r2SCAN predicts that calcium metaborate(II) has a theoretical energy band gap of 6.69 eV.

r2SCAN gives Ga2Ti7O6(100) surface (No. 12) (O-terminated, with Ti beneath) a change in distance of the outermost O atoms from the slab midplane on relaxation of -0.11 Å.

r2SCAN+rVV10 predicts that boron disulfide(001) surface (No. 14) (BS2-terminated, with BS2 beneath) has an E_surf of 0.13 J/m².

HSE06 gives Zn3Ta2O8(11-1) surface (No. 15) (terminated by 2 O, with Zn and ZnTaO beneath, from the bulk band edges) an EA of 3.26 eV.

r2SCAN predicts that FeCu2Al7(001) surface (No. 128) (terminated by 4 Cu, with 4 Al beneath and, on the other side, terminated by 4 Al, with Al beneath) has a surface energy averaged over both terminations of 1.65 J/m² and a mean tensile surface stress τ (in-plane average) of 0.4 N/m.

HSE06 gives substitutional Si on the Hf site neighboring substitutional Sc on the Hf site in polar orthorhombic hafnium oxide (No. 29) a net spin magnetic moment m_s at defect charge 0 of 1 μB, a net spin magnetic moment m_s at defect charge -1 of 0 μB, a net spin magnetic moment m_s at defect charge -2 of 1 μB and a net spin magnetic moment m_s at defect charge -3 of 0 μB.

r2SCAN predicts that the (001) surface of CaAuGa6 (P4/mmm) (ending in Ca over Ga) has a work function φ of 2.65 eV.

r2SCAN+U predicts that SrAg2MnV2O8(110) surface (No. 15) (terminated by O (out of AgVO2), with O, AgO, V, AgVO (out of AgVO2) and O beneath) has an occupied surface-state energy relative to the VBM of 0.28 eV and a direction-averaged surface stress (tensile positive) of 0.9 N/m.

r2SCAN predicts that the (111) surface of ZnAl2Se4 (Fd-3m) (ending in half a plane of Al over Se) has a change in distance of the outermost Al atoms from the slab midplane on relaxation of -2.16 Å.

r2SCAN with HSE06 band edges gives Ga on Y's site in cubic Y2O3 (Ia-3) (site 8a at 0 0 0) an E_ZPL (hole capture, initial charge -2) of 4.19 eV, a d_FC (hole capture, initial charge state -2) of 1.38 eV, a mean energy of the phonons coupled to hole capture by a centre of charge -2 of 42 meV, a lower bound on the HR factor for hole capture at charge -2 of 32.5, a classical nonradiative hole-trapping barrier (defect charge -2 before capture) of 1.42 eV and a luminescence peak if a centre of charge -2 captures a hole radiatively of 2.80 eV.

HSE06 gives the (010) surface of K3Os(SO2)(CN)4·H2O (P-1) (ending in H over OH (out of ONH), N (out of ONH) and KC, from the bulk band edges) an EA of 2.53 eV.

r2SCAN+rVV10 predicts that cesium tetrathiotungstate(101) surface (No. 62) (terminated by 2 S, with Cs beneath, from the bulk band edges) has an EA of 3.27 eV.

r2SCAN+rVV10 gives YbPo(110) surface (No. 225) (terminated by half a layer of YbPo, with YbPo beneath) a change in distance of the outermost Yb atoms from the slab midplane on relaxation of -0.31 Å and a change in distance of the outermost Po atoms from the slab midplane on relaxation of 0.12 Å.

r2SCAN predicts that As and Zn on each other's sites in Sr2Zn2As3 (C2/m) (charge: 0) (remark: ends as another defect, in which an exchanged atom lies far from the site that it was given) has an antisite pair formation energy (nearby sites) of 2.49 eV.

PBE0 predicts that interstitial F in monoclinic ZrO2 (P21/c) (remark: F_i(+1) can rearrange into a lower defect; the host may rearrange around F_i(0); F_i can rearrange into a lower defect) has a trap level E_t − E_v (+/0) of 0.90 eV.

r2SCAN with HSE06 band edges gives Bi vacancy in SrBi2O6 (P-31m) an unpaired electron count at charge +3 of 2, an unpaired electron count at charge +2 of 1, an unpaired electron count at charge +1 of 0.00 and an unpaired electron count at charge 0 of 1.

r2SCAN gives Zr2Pd3Cu(100) surface (No. 99) (terminated by half a layer of ZrPd2, with ZrPdCu beneath) a direction-averaged surface stress (tensile positive) of 1.1 N/m.

r2SCAN+U gives Mg2NiO3(101) surface (No. 71) (MgO-terminated, with NiO beneath) a Ni magnetic moment (topmost sites, within atomic spheres) of 1.61 μB.

HSE06 gives Ca2InRhO6(010) surface (No. 14) (O-terminated, with O and Ca beneath, from the bulk band edges) an EA of 5.33 eV.

r2SCAN gives Pd5SnP(100) surface (No. 123) (Pd3P-terminated, with Pd2Sn beneath and, on the other side, Pd2Sn-terminated, with Pd3P beneath) a surface energy averaged over both terminations of 1.29 J/m² and a mean tensile surface stress τ (in-plane average) of 1.8 N/m.

r2SCAN predicts that C14 YOs2(0001) surface (No. 194) (Os-terminated, with Y beneath and, on the other side, Y-terminated, with 3 Os beneath) has a surface energy averaged over both terminations of 2.23 J/m² and a mean tensile surface stress τ (in-plane average) of 0.7 N/m.

r2SCAN+rVV10 with HSE06 band edges predicts that Pb on Bi's site in BiO(IO3) (Pca21) (remark: further charges may be stable) has a trap level E_t − E_v (+/-) of 1.16 eV and a trap depth E_c − E_t (+/-) of 2.39 eV.

r2SCAN with HSE06 band edges gives substitutional P on the Si site in ruthenium sesquisilicide (No. 60) (Wyckoff position 8d at (0.07, 0.21, 0.94), chemical potential limit that minimizes the defect formation energy) (remark: further charges may be stable) a defect formation enthalpy with the Fermi energy at midgap of 0.40 eV.

r2SCAN+U gives the (100) surface of CaNiCoF6 (P42nm) (ending in 2 F over F) a Ni magnetic moment (topmost sites, within atomic spheres) of 1.71 μB and a Co magnetic moment (topmost sites, within atomic spheres) of 2.55 μB.